When Co2Ti3 in P4/mmm is calculated with r2SCAN, the spin polarization near the Fermi level is 40.91 % and the largest local spin magnetic moment μ_spin is 1.375 μ_B.
When Cl2CoO2Sr2 in I4/mmm is calculated with r2SCAN, the spin polarization near the Fermi level is -41.62 % and the largest local spin magnetic moment μ_spin is 2.419 μ_B.
We ran HSE06 on Co4Ga5Rh in P4/mmm (remark: doubtful) and found that its spin polarization near the Fermi level is -16.52 %.
When a neutral Ni-on-Fe antisite in Sr2FeNiO6 in Fm-3m (40-atom cell) is calculated with r2SCAN (remark: doubtful), the spin polarization near the Fermi level is 1.06 % and the net spin magnetic moment per cell is 12.53 μ_B.
When the point defect Sn_Al (site 2 of 2) in Al3Fe4V in P4/mmm (1 out of 12) is calculated with r2SCAN (remark: doubtful: the average over energy may be far from the value at the Fermi level itself, and can even change the other way), the spin polarization near the Fermi level is -8.53 %.
We ran r2SCAN on the neutral point defect Fe_Si (next to 1 Fe and 2 Si) in Fe2Hf3Si4 in C2/m (calculated in a cell of 36 atoms) (remark: doubtful) and found that its spin polarization near the Fermi level is -1.48 % and its largest local spin magnetic moment μ_spin is 1.968 μ_B.
When MgNi2O4 in C2/m is calculated with vdW-DF2, the spin polarization near the Fermi level is 75.70 % and the largest local spin magnetic moment μ_spin is 0.799 μ_B.
When Cu3ZnF8 in Cm is calculated with PBEsol (remark: doubtful), the spin polarization near the Fermi level is -67.21 %.
When the MnPt2Zn8(001) surface in Immm (film 10.5 angstroms in thickness) is calculated with SOGGA (remark: not the ground state; doubtful), the spin polarization near the Fermi level is -28.10 %.
We ran r2SCAN on the point defect Cr_Ti in L12 Pt3Ti (1 out of 8) and found that its spin polarization near the Fermi level is 24.44 %, its net spin magnetic moment per cell is 4.031 μ_B and its largest local spin magnetic moment μ_spin is 3.635 μ_B.
We ran PBEsol on the CoFe7(100) surface in I4/mmm (film 9.9 angstroms in thickness) (remark: doubtful) and found that its spin polarization near the Fermi level is 7.28 %.
When the point defect Ga_B (3-fold site) in B4Mn2Ta in Immm (1 out of 20) is calculated with PBEsol (remark: doubtful: the average over energy may be far from the value at the Fermi level itself, and can even change the other way), the spin polarization near the Fermi level is -7.89 %.
We ran r²SCAN+rVV10 on nickel aluminum oxide spinel (remark: doubtful: the run may have ended in a false, metastable or unconverged electronic or spin state) and found that its spin polarization near the Fermi level is -100 %.
When the (010) surface of CrAu8Ag2 in P-1 (9.8 Å film) is calculated with PBEsol (remark: not the ground state), the spin polarization near the Fermi level is 2.97 % and the largest local spin magnetic moment μ_spin is 3.666 μ_B.
When cubic BaFeO3 in Pm-3m is calculated with r2SCAN (remark: doubtful), the spin polarization near the Fermi level is 36.34 %.
When Co2FeSi in Fm-3m is calculated with PBEsol (remark: doubtful), the spin polarization near the Fermi level is -66.33 %.